Computed values

| compound | space group | functional | energy relative to the P3m1 structure [meV/atom] |
|---|---|---|---|
| 4H-carborundum | P6_3mc | DFT (PBEsol) | -0.56 |